DFT results

| Compound | Symmetry | Case | Method | Remark | Result |
|---|---|---|---|---|---|
| trigonal Ga$_3$AlN$_3$As | #156 | shear strain of +3.6% between the [1$\bar{1}$00] and [11$\bar{2}$0] directions | PBEsol | without LO-TO splitting | top zone-centre optical mode 621 cm⁻¹ |
| tetragonal BaAgP | #109 | - | HISS+SOC | - | calculated minimum direct band gap 1.120 eV |
| SrLaS2F | P4/nmm | - | PET-MAD-S 1.6 (machine-learned potential) | - | cell volume per atom 24.3 A^3/atom |
| Cd3SSe2 | P3m1 | - | r2SCAN | - | formation energy from the elements -0.78 eV/atom |